Zr$_2$CeGeO$_8$ (I$\bar{4}$2m) | DFT-r2SCAN | net magnetization: 0.00 μ_B/atom
SnRu$_4$MnV$_4$ (R$\bar{3}$m) | DFT-r2SCAN | net magnetization: 0.04 μ_B/atom
PbPt$_2$La (P6$_3$/mmc) | DFT-r2SCAN | net magnetization: 0.00 μ_B/atom
BaAl2Te4 (I422) | r2SCAN+rVV10 | net magnetization: 0.00 μ_B/atom
Gd2Cu2In (P4/mbm) | DFT-r2SCAN | net magnetization: 3.06 μ_B/atom
rocksalt GeS (Fm$\bar{3}$m) | DFT-PBE | net magnetization: 0.00 μ_B/atom
LiAlO2 (I-42d) | DFT-HSE06 | net magnetization: 0.00 μ_B/atom
K2Cr3Mo3Se6 (P-6) | DFT-r2SCAN | net magnetization: 0.00 μ_B/atom